Computed values

* tetragonal TiSnO4 (I4_1md, no. 109), substitutional Nb impurity at the Ti site (Nb_Ti): r2SCAN with HSE06 band edges (remark: further charges may be stable) ZPL (h⁺ capture at q = 0) 3.24 eV, classical NMP hole-capture barrier (initial charge state 0) 2.16 eV
* orthorhombic cesium pentafluorotellurate(IV) (Pnma, no. 62), conduction electrons: HSE06 + SOC thermopower S with 1e+21 carriers/cm³ at room temperature -33 μV/K